DFT results

Compound & System & Functional & Remark & Height of the middle anion above the metals' mean at s = 4.26 Å [Å] \\
\hline
α-In2Se3-type GaInS3 monolayer ordered S-Ga-S-In-S upward & polar form with its fourfold metal at the bottom, uniform polarization reversal at fixed lattice, starting from fourfold metal below and sixfold above, s = path length over all atoms & r²SCAN+rVV10 & not checked against measurements & -0.44 \\